First-principles data

r2SCAN meta-GGA run on LuZn3As3 in P-3m1 finished: ρ = 6.76 g/cm3, ΔE vs. competing phases = 55 meV per atom, E_coh per atom = 3.07 eV per atom, Fermi-level density of states = 0.12 per eV per atom
r2SCAN meta-GGA run on NbCo4Sb2Te2 in P42/m finished: net spin moment = 0.00 μ_B/atom
r2SCAN meta-GGA run on HfW7 in Im-3m, Cu in dilute solid solution finished: copper heat of solution = 1.52 eV, E_sol(Cu) at the solubility limit = 1.59 eV, relaxation volume of the Cu solute = -5.6 Å³, heat of solution at saturation minus that from the element = 0.07 eV
r2SCAN meta-GGA run on Cu4S3 in P63/m finished: bulk modulus = 65 GPa
r2SCAN meta-GGA run on Mg3V2O8 in Cmce finished: net spin moment = 0.00 μ_B/atom
r2SCAN meta-GGA run on B2 PtAl finished: ρ = 12.79 g/cm3, ΔE vs. competing phases = 126 meV per atom, E_coh per atom = 5.62 eV per atom, Fermi-level density of states = 0.31 per eV per atom [lab value: PtAl (P213): density = 12.8 g/cm³ (X-ray)]
r2SCAN+rVV10 run on Ba3Pd2Te in Cmmm finished: bulk modulus = 27 GPa
r2SCAN meta-GGA run on Sr16Bi7PdPtSc7O48 in P-1, (100) surface (remark: may be polar) finished: surface energy per unit area = 1.29 J/m^2
HSE06 hybrid DFT run on CaYFeNbO6 in P21 finished: calculated direct gap Eg^dir = 2.64 eV, calculated fundamental gap including spin–orbit effects = 2.48 eV
r2SCAN+rVV10 run on Ca3Mg5F16 in P2/c finished: ρ = 3.21 g/cm3, ΔE vs. competing phases = 26 meV per atom, E_coh per atom = 5.25 eV per atom
r2SCANh run on NiThS2 in P21/c finished: calculated band gap = 1.10 eV
r2SCAN meta-GGA run on LaCuAl3 in C2/m finished: ρ = 4.79 g/cm3, ΔE vs. competing phases = 37 meV per atom, E_coh per atom = 4.20 eV per atom, Fermi-level density of states = 0.29 per eV per atom
r2SCAN+D4 run on 2H-LaBr2, (0001) facet finished: surface energy per unit area = 0.08 J/m^2
r2SCAN meta-GGA run on MnRhGe in Ima2 finished: largest atom-resolved magnetic moment = 3.93 μB, abs(P(EF)) = 36 %, E(lowest non-FM order) − E(FM) = 51 meV per magnetic atom
r2SCAN meta-GGA run on Zr4Co7Sn4 in I-42m finished: atomic volume = 16.1 Å³/atom
r2SCAN meta-GGA run on Ba8ScHf3Ta4O24 in P4/mmm finished: bulk modulus = 177 GPa